{"compound": "CuFeSc2O5", "space_group": "P-6m2, No. 187", "method": "r2SCAN meta-GGA", "gain of a non-collinear order over the lowest collinear one [meV per magnetic atom]": 14.5, "gain of a non-collinear order with the crystal held [meV per magnetic atom]": 24.3, "gain of a non-coplanar order over the lowest flat or collinear one [meV per magnetic atom]": 0.0, "gain of the lowest order found, collinear or not, over the try's own [meV per magnetic atom]": 14.5, "angle between the nearest spins that lie on no one line [°]": 120, "net moment per magnetic atom with spins free to turn [μB]": 0.00}